First-principles data

Formula	Space group	Case	Theory	Remark	Result
substitutional Co (on Ti) at the (011) twin interface in Strukturbericht C54 TiSi2	-	3.53 solute atoms per nm², with a the shortest axis and c the longest	r2SCAN + Landauer transport	this method missed its lab check on pure metals' clean boundaries; the solute hardly binds there; the solute's site lies off the boundary plane; may not be converged	excess specific resistance relative to the clean boundary 1.73 fΩ m²; specific resistance 2.56 fΩ m²; 1 − T̄ (T̄ = mean electron transmission probability) 61.0 %; Landauer conductance divided by cross-sectional area 0.2383 ×10¹⁵ S/m²
polar orthorhombic (Pca21) HfO2 with Mn on 9.38% of the cation sites and compensating vacancies on 4.69% of the O sites	-	stress-free, one quasi-random Hf29Mn3O61 cell	r2SCAN meta-GGA	the polar phase is strongly distorted; linear only in small fields	⟨ε^S⟩, static relative permittivity 28.7; static relative permittivity ε_r along the long axis a at constant strain 21.8; ε_b at fixed strain (static) 25.7; ε_c at fixed strain (static, polar axis) 38.6
Sn_2 cluster on the clean distorted cubic TaN(100) surface	-	lowest form found, unreacted with the surface	r2SCAN+rVV10	this method missed its lab check; the slab's magnetism may be an artefact; a soft, vacancy-free slab, unlike the real crystal	E_b = [n E_adatom/slab − E_cluster/slab − (n − 1) E_slab]/n -0.03 eV; dissociation energy for loss of one atom as an isolated adatom -0.06 eV; per-atom atomization energy of the supported cluster, to free atoms and the bare surface 3.52 eV
an antiparallel bilayer of SnS2 in AbC AcB stacking	-	sites lettered from the bottom, anions in capitals	rev-vdW-DF2 with spin-orbit coupling	not checked against measurements	atom-averaged electrostatic potential of the upper layer minus that of the lower layer 19.3 mV
a Pt vacancy in a stack of amorphous HfO2 between Pt(111) electrodes	-	in the electrode's outer plane at interface 1, at a site bonded to 1 O + 9 Pt, 9.9×10¹³ per cm²	DFT (PBEsol)	one site in one model; not checked against measurements	formation energy at the electrode's Fermi level (against fcc Pt) 1.06 eV
gas-phase reaction SiCl3(NSi2H6) → SiCl3 + NSi2H6	-	NSi2H6: disilylamido	ωB97M(2)//PBE0-D3(BJ)	not checked against measurements	bond dissociation enthalpy at 298 K 493.6 kJ/mol
gaseous In(NCO)	-	name: (isocyanato)indium	ωB97M-V without VV10//ωB97X-D3(BJ)	-	total dipole moment 4.51 D
the gas-phase reaction Ge2H6 → GeH3 + GeH3	-	-	a collision-limit estimate on PBE0-D3(BJ)	not checked against measurements	log10 of an upper bound on the high-pressure rate constant in s⁻¹ at 200 °C -13.6; log10 of an upper bound on the high-pressure rate constant in s⁻¹ at 300 °C -8.2; log10 of an upper bound on the high-pressure rate constant in s⁻¹ at 400 °C -4.4
polar orthorhombic (Pca21) Hf0.25Zr0.75O2 with Gd on 12.5% of the cation sites and compensating vacancies on 3.12% of the O sites	-	stress-free, one quasi-random Zr21Hf7Gd4O62 cell, single domain, axis 1 the long one and 3 along the polarization as counted from fluorite	DFT (PBEsol)	not checked against measurements; the polar phase is strongly distorted; a more distorted form of the stress-free polar phase is lower; linear only in small strains	elastic modulus C11 303 GPa; elastic modulus C22 371 GPa; elastic modulus C33 362 GPa; elastic modulus C23 124 GPa; elastic modulus C13 90 GPa; elastic modulus C12 108 GPa
a 5-atom Pd cluster on TiN(111), with a full layer of NH in the places of the next N	-	lowest heaped or upright form	r2SCAN+rVV10	an idealized termination	r_min(Pd-Pd) within the cluster 2.55 angstrom; nearest-neighbor distance to a surface H atom 2.03 angstrom; q_B(cluster) -0.05 e; Hirshfeld-partitioned net spin moment on the supported cluster 1.6 Bohr magnetons; energy to detach the cluster from the support with its shape held frozen (positive if bound) 2.60 eV
gas-phase reaction AlF3(NH3) → AlF3 + NH3	-	-	a collision-limit estimate on r2SCAN-D4//PBE0-D3(BJ)	not checked against measurements	log10 of an upper bound on the high-pressure rate constant in s⁻¹ at 200 °C -1.5; log10 of an upper bound on the high-pressure rate constant in s⁻¹ at 300 °C 1.7; log10 of an upper bound on the high-pressure rate constant in s⁻¹ at 400 °C 4.0
interstitial Li in amorphous TaN	-	relaxed from the largest voids, mean over sites	PBEsol on r2SCAN geometries	the same calculation in r2SCAN missed its lab check; a learned potential made the glass; the glass settled further at some sites; single hops understate the barrier to diffusion	minimum single-hop barrier 1.48 eV; E_sol at the TS of the minimum-barrier hop (vs. bulk Li) 0.67 eV
amorphous-phase In2O3	-	O atom (bonded to 4 In; 3.79 Å from the defect) at an O vacancy holding one H (charge +1; as H on metal; the missing O was bonded to 4 In; nearest metals In at 1.8 Å, In at 2.6 Å, In at 2.6 Å, In at 3.6 Å and In at 3.6 Å)	LAK on r2SCAN geometries	such values missed their lab check; a learned potential made the glass; includes a lasting rearrangement of the glass	¹⁷O NMR quadrupolar coupling parameter C_Q 1.65 MHz
Si-O hydrolysis step in acidic wet etching of SiO2 (modeled by the Si(OH)3-OSi(OH)3 cluster) with aqueous H3O⁺	-	4 further explicit waters, etchant at 1 mol/L, associative path	LC-ωPBE-D3(BJ)/SMD//B3LYP-D4	this method missed its lab check; probably too high, as the hydronium must stay beside the bond	G_rel of the reactant complex (RC) at 25 °C, with the infinitely separated reactants set to zero 12.6 kJ/mol; ΔG of TS1 for Si-O bond formation at 25 °C with respect to the separate reactants 70.2 kJ/mol; free-energy difference at 25 °C (first intermediate, an adduct, minus separated reactants) 62.0 kJ/mol; Gibbs energy ΔG of the 2nd intermediate (addition complex) relative to the infinitely separated reactants at 25 °C 73.2 kJ/mol; ΔG(INT3, adduct) vs. separated reactants at 25 °C 82.8 kJ/mol; Gibbs free energy change at 25 °C on going from the separated reactants to transition state 4 (breaking of the Si-O bond) 85.5 kJ/mol
reaction TiBr4* + Al* → TiBr3* + AlBr* on Al-terminated γ-TiAl(110)	-	-	rev-vdW-DF2	this method puts whole depositions too far uphill	reaction energy for separately adsorbed reactants and products -0.52 eV
ordered Hf0.5Zr0.5O2	Pc, #7	Va(O)-Va(Zr) complex, polar orthorhombic phase, Hf and Zr in alternate (001) planes, charge -1, spin 1/2, on the O site with 1 Hf and 2 Zr at a mean 2.11 Å, about C1 symmetry, nucleus: Zr with 8 O at 2.04 to 2.73 Å, 2.73 Å from the atom with the most spin	HSE06 hybrid DFT	this charge is never the stable one; the isotropic part lacks core polarization	Zr-91 spin-dipolar hyperfine constant A_dip (A∥ = A_iso + 2A_dip) 0.26 MHz
wurtzite AlN doped with 66.7% Ga on the cation sites	-	stress-free, one quasi-random Ga32Al16N48 cell	r2SCAN meta-GGA	-	open-circuit longitudinal sound velocity along the c axis 8.88 km/s
metathesis reaction GaF3 + SiH2Cl2 → GaHF2 + SiHCl2F in the gas phase	-	-	transition-state theory with Eckart tunneling on ωB97M-V//ωB97X-D3(BJ)	not checked against measurements	log10 of the fraction of collisions leading to reaction at 100 °C (high-pressure limit) -5.9; log10 of the fraction of collisions leading to reaction at 200 °C (high-pressure limit) -5.8; log10 of the fraction of collisions leading to reaction at 300 °C (high-pressure limit) -5.7; log10 of the fraction of collisions leading to reaction at 400 °C (high-pressure limit) -5.6
monoclinic hafnia	-	F(O)-Va(O) complex, in its lowest form at each charge	DD-r2SCAN	not checked against measurements	minimum eigenvalue of the elastic dipole tensor P(q = -1), electron chemical potential at the VBM (positive for a defect that expands the host) -1.9 eV; intermediate principal value of the elastic dipole tensor (positive = expansive) for charge state -1, Fermi level at the VBM -0.6 eV; P_max(q = -1, E_F = E_VBM), largest eigenvalue of the elastic dipole tensor (positive = expansion) 8.2 eV
wurtzite Al0.67Sc0.33N doped with 8.33% B on the cation sites	-	(0001) film at -3% biaxial strain, one quasi-random Al28Sc16B4N48 cell	r2SCAN+rVV10	-	(Z*_11 + Z*_22)/2 of Al, mean, with axis 3 along c 2.63 e; Z*_33(Al), mean, with axis 3 along c 2.73 e; (Z*_11 + Z*_22)/2 of Sc, mean, with axis 3 along c 3.16 e; Z*_33(Sc), mean, with axis 3 along c 3.28 e; (Z*_11 + Z*_22)/2 of B, mean, with axis 3 along c 2.41 e; Z*_33(B), mean, with axis 3 along c 2.41 e
gaseous In(Me-amd)	-	name: (N,N'-dimethylacetamidinato)indium	PBE0-D3(BJ)//ωB97X-D3(BJ)	not checked against measurements	vertical ionisation energy (VIE) 7.21 eV; adiabatic ionization potential 6.87 eV
InGaZnO4 (amorphous, low density, 5.24 g/cm³)	-	O atom (bonded to 2 In and 2 Zn; 3.37 Å from the defect) at an O vacancy holding two H (charge +2; as one H on metal and a hydroxyl; the missing O was bonded to 1 In, 1 Ga and 1 Zn; nearest metals Ga at 1.6 Å, Zn at 2.0 Å, Zn at 3.0 Å, In at 3.0 Å and In at 3.6 Å)	r2SCAN meta-GGA	such values missed their lab check; a learned potential made the glass	¹⁷O NMR quadrupolar coupling parameter C_Q -3.15 MHz; η_Q 0.78
reaction 2 Ni(iPr-dad)2(g) + 2 SiHCl3(g) → Ni2Si(s) + 2 iPr-dad(g) + SiCl4(g) + 2 CH3CHCH2(g) + 2 CH2CCH2(g) + 4 HCN(g) + 4 H2(g) + 2 HCl(g)	-	iPr-dad: 1,4-diisopropyl-1,4-diazabutadiene	ωB97M(2) with measured sublimation enthalpies and rev-vdW-DF2's formation energy of the solid	the same calculation in ωB97M-V missed its lab check	ΔH_298K for the reaction 10.54 eV
gallium nitride (GaN)	-	Al(Ga)-N(i) complex, charge 0, spin 1/2, about C1 symmetry, nucleus: N with 1 N at 1.36 Å, 1 Al at 1.85 Å and 1 Ga at 1.86 Å, part of the defect and with the most spin	HSE06 hybrid DFT	-	l = 1 component of the spin population in the atom's PAW sphere 0.382 electrons
silanol-terminated SiO2(101) in the α-cristobalite structure, α_OH = 4.9 OH/nm² (single silanols only)	-	reaction O-HfBr3* + NH3 → O-HfBr2(NH2)* + HBr (co-reactant's ligand exchange; following O-H* + HfBr4 → O-HfBr3* + HBr; the grafted Hf is bonded to one O and one OH of the surface), 1.63 nm² cell	r2SCAN+rVV10	-	zero-point vibrational contribution to the activation energy out of the adsorbed precursor state -0.26 eV; ZPE correction to the transition state energy, referenced to the separated reactants -0.13 eV; zero-point vibrational contribution to ΔE_ads in the pre-reaction state 0.14 eV; ZPE contribution to the overall reaction energy, with reactants and products both at infinite separation -0.10 eV
loss of one H atom from adsorbed CH2CHCCH2 to the Ir(111) surface, leaving CH2CCHCH* and H*	-	-	optB88-vdW//rev-vdW-DF2	not checked against measurements	reaction energy for separately adsorbed reactants and products 0.13 eV
silicon (Si)	-	Pt(Si)-C(i) complex, charge +1, spin 1/2, about Cs symmetry, nucleus: Si with 1 C at 1.81 Å and 3 Si at 2.34 to 2.39 Å, 1.81 Å from the atom with the most spin	HSE06 hybrid DFT	-	net unpaired spin inside the atomic Voronoi polyhedron 0.011 electrons; atomic s spin population ρ_s (PAW sphere) -0.004 electrons; l = 1 component of the spin population in the atom's PAW sphere -0.010 electrons; d-orbital spin population in the atom's PAW sphere 0.011 electrons
gaseous Sb(SiH3)	-	name: (silyl)antimony	PBE0-D3(BJ)//ωB97X-D3(BJ)	not checked against measurements	vertical ionisation energy (VIE) 8.41 eV; adiabatic ionization potential 8.28 eV; EA_v 1.53 eV; electron affinity (adiabatic) 1.64 eV; VDE (anion) 1.70 eV
hydrogenated amorphous silicon carbonitride (SiCN:H) with 39% H (modelled as Si36N22C28H54)	-	reaction Si-N + H2O → Si-OH + H-N of one molecule with one Si-N bond, at one 1.77 Å bond picked as typical, with the attacked Si bonded to 1 N and 3 C, and the leaving N to 3 Si at angles of 113° and 119° to the bond	rev-vdW-DF2 on r2SCAN+rVV10 geometries	not checked against measurements; the glass is a bond-switching model	pre-reaction complex (PRC) formation energy from the free gas molecule and the empty glass host -0.43 eV
clean NiAl(110)	-	MoCl5 adsorbed on a full inhibitor layer of aniline (bound by aniline → C6H6N* + ½ H2; 4.3 per nm²), 0.92 nm² cell	r2SCAN+rVV10	the adsorbed precursor is ionized, so this holds only at about one per cell	nearest-neighbor distance from the molecule's Cl to inhibitor H 2.73 angstrom; z-position of the precursor Mo relative to the top heavy atom of the undisturbed layer 2.2 angstrom; Bader charge of the adsorbate -0.53 e
amorphous In-Ga-Zn oxide (In:Ga:Zn = 1:4:1)	-	Zn atom (bonded to 5 O; 3.13 Å from the defect) at an O vacancy (charge 0; the missing O was bonded to 3 Ga; nearest metals Ga at 1.5 Å, Ga at 1.7 Å, Ga at 2.3 Å, Ga at 3.1 Å and Zn at 3.1 Å)	r2SCAN meta-GGA	such values missed their lab check; a learned potential made the glass	⁶⁷Zn quadrupole coupling constant (C_Q) 13.3 MHz; η_Q 0.78
Si3Ge:Bi (P-4m2, 12.5% of Ge sites, [Bi] = 1.5×10²¹ cm⁻³)	-	ordered alloy, periodic array of neutral dopants, at the undoped r2SCAN lattice, no spin-orbit coupling	r2SCAN meta-GGA	not checked against measurements	rms electron–defect scattering matrix element of the dopant multiplied by supercell volume Ω, for q = 1.14 Å⁻¹ at 0.20 eV from the conduction band edge 120 eV Å³